Ga on Hf's site near the interface of amorphous HfO2 on amorphous In3GaZn2O8, 0.7 Å into the amorphous HfO2 from interface 2, at a site bonded to 8 O / TASK (remark: one site in one model; the glass itself may hold the carrier; the same calculation in HSE06 missed its lab check) / 0/-1 trap level above the valence band edge of amorphous In3GaZn2O8 0.09 eV